Simulation summary

an O vacancy in a stack of amorphous Al2O3 between TiN(001) electrodes, 7.1 Å from the electrode's outer plane at interface 1, in the amorphous Al2O3, at a site bonded to 3 Al, 8.6×10¹³ per cm² | HSE06 hybrid DFT (remark: one site in one model; includes a wider rearrangement of the stack; not checked against measurements) | E_f at the electrode's EF (O2 molecule reference) 4.81 eV | electrode scavenging energy for this O, substituting an interior N that is pushed to or towards the interface, negative if favorable 5.67 eV | energy change on transferring O from this site to a pre-existing N vacancy in the gate metal (negative if favorable) 0.79 eV | energy cost of taking O from this site to the nearer interface (negative = energy gain) -0.23 eV
reaction of [Hf(OH)2(H2O)6]²⁺ with H3PO4 in water to give [Hf(HPO4)(H2O)6]²⁺ and 2 H2O, ligand, in any protonation state: phosphate | ωB97M-V/C-PCM//B3LYP-D4 with no outer waters (remark: not checked against measurements, and ωB97M-V/SMD's mean absolute error on binding constants is 8.1 log units) | log K value for the reaction at 25 °C 3.6
atomic Si on the Ta(110) surface, 1.6 Si atoms/nm², most stable site | RPBE on rescaled rev-vdW-DF2 geometries (remark: the same calculation in rev-vdW-DF2 missed its lab check on pure metals) | adsorption energy (Si taken from solid Si, negative if exothermic) -0.68 eV
hydrolytic cleavage of the Ge–H bond in Ge(OH)3-H in liquid water, associative mechanism, in pure water, 3 extra water molecules treated explicitly | r2SCAN-D4/SMD//B3LYP-D4 (remark: this method missed its lab check; ωB97M-V's barriers for Ge and SiGe are far above those from measured etch rates) | maximum Gibbs energy rise from the reactants or any minimum to a later transition state at 25 °C 116.0 kJ mol⁻¹ | log10 k (Eyring, per bond, k in s⁻¹, 25 °C, pure water) -7.5
the reaction Co(acac)3* → Co(acac)2* + acac* on Al/Co-terminated CoAl(110), acac: acetylacetonate | rev-vdW-DF2 (remark: DFT didn't follow the whole path) | d(Co–O) at the transition state for the bond being cleaved 2.11 Å | ν_imag of the transition state (magnitude, slab frozen) 98 cm^-1 | q_Bader(ads) at the TS -2.24 e | zero-point energy correction to the forward activation energy -0.06 eV
anosovite-type Ta3N5, titanium at the tantalum position, Wyckoff position 4c, coordinated by 6 N at an average distance of 2.08 Å | DD-RSH-CAM (remark: this method missed its lab check) | maximum stable charge state, q_max 3 e | lowest charge state that is stable -1 e
a free-standing (001) film of 6 cation layers cut from monoclinic (P21/c) ZrO2, 1×2 cell, bare | r2SCAN+rVV10 (remark: not checked against measurements) | surface excess stress parallel to the cell edge of length 5.13 Å (positive values indicate tension) -0.49 N/m | transverse surface stress (90° to the 5.13 Å cell axis, tensile > 0) 2.33 N/m | absolute off-diagonal component of the surface stress tensor, with one axis along the 5.13 Å cell edge 0.08 N/m
amorphous In-Ga-Zn oxide (In:Ga:Zn = 1:2:1), In atom (bonded to 6 O; 3.84 Å from the defect) at an O vacancy holding one H (charge -1; as H on metal; the missing O was bonded to 1 In, 2 Ga and 1 Zn; nearest metals Ga at 1.8 Å, In at 2.0 Å, In at 2.2 Å, Zn at 2.5 Å and In at 3.2 Å) | LAK on r2SCAN geometries (remark: such values missed their lab check, which had only other elements; a learned potential made the glass; the structure isn't a minimum in HSE06; metals trap two of the electrons, and in HSE06 such forms are almost never as stable as charge +1) | ¹¹⁵In C_Q 124 MHz
Ca2Pt2In (space group C2/c), r2SCAN structure, axes b < c < a | r2SCAN + Boltzmann transport with a constant mean free path (remark: not checked against measurements) | transverse Lorentz-force magnetoresistance Δρ/ρ (mean over three axes, B × MFP = 100 T nm) 3.1 % | transverse Lorentz-force magnetoresistance Δρ/ρ (mean over three axes, B × MFP = 1000 T nm) 58 % | relative resistivity change from orbital motion in a longitudinal magnetic field, averaged over three axes at Bℓ = 100 T nm 1.5 % | relative resistivity change from orbital motion in a longitudinal magnetic field, averaged over three axes at Bℓ = 1000 T nm 29 %
tetragonal W5Si3 (space group I4/mcm), silicon interstitial, Si-Si split interstitial at an Si site, axis close to ⟨001⟩ | PBEsol + dilute-defect thermodynamics (remark: not checked against measurements) | apparent defect formation energy at 300 °C, stoichiometric composition 5.29 eV | apparent activation energy of defect formation at 300 °C for a 0.2 at.% Si excess 4.35 eV | apparent activation energy of defect formation at 300 °C for a 0.2 at.% W excess 5.65 eV
fluorinated rutile SnO2 (110) facet with 9.3 × 10¹⁴ F atoms/cm², reaction Sn* + F* + SiCl4(g) → SnCl* + SiFCl3(g) at a top Sn atom (originally bonded to 5 O and 1 F), 1.29 nm² supercell | HSE06-D3(BJ)//r2SCAN+rVV10 (remark: not checked against measurements; sensitive to the slab's thickness) | reaction energy of ligand uptake -0.81 eV
Si, defect pair of a germanium substitutional and an iron interstitial defect, charge +1, spin 3/2, about Cs symmetry, nucleus: Ge with 4 Si at 2.39 to 2.43 Å and 1 Fe at 2.83 Å, part of the defect, 2.83 Å from the atom with the most spin | r2SCAN on HSE06 geometries | site spin magnetisation (Voronoi-cell integration) -0.018 electrons
zinc-blende AlP (space group F-43m), Zr on Al's site, charge +1, no free-carrier scattering | PBEsol (partly with r2SCAN force constants) + T-matrix and Boltzmann transport (remark: the same calculation in r2SCAN missed its lab check on dopants that give free carriers; the defect's scattering is probably a little low; from a small supercell, whose images affect the defect strongly) | defect concentration at which κ_latt(300 K) is 10% below its defect-free value 2.2e+18 per cm³ | defect concentration at which κ_latt(300 K) is 50% below its defect-free value 6.5e+19 per cm³
a-SiO2 with 4.1 surface OH sites per nm², band of the bend of OH bonded to Si (one mode per cell) at the reacting site after the step O-H* + SiPh(OMe)3 → O-SiPh(OMe)2* + MeOH, 1.5 nm² surface cell | r2SCAN+rVV10 (remark: such values missed their lab check in r2SCAN+rVV10; one small patch, and a learned potential made the glass; the product may have lower forms) | ν̃_harm 1082 cm^-1
low-density amorphous structure of InGaZnO4 at 5.53 grams per cubic centimetre, In atom (bonded to 6 O at 2.08 to 2.28 Å), quenched sample no. 2, free of defects | r2SCAN with semicore states (remark: such values missed their lab check, which had only other elements; a learned potential made the glass; the sign means little, as η is near 1) | ¹¹⁵In C_Q -175 MHz
SbF2 + O⁻ channel of DEA to gaseous SbOF2 | CCSD(T)//ωB97X-D3(BJ) (remark: not checked against measurements) | Eth (thermochemical, 0 K) 1.78 eV